* CuScSnSe3 (Pnma): HSE calculated band-gap energy 2.02 eV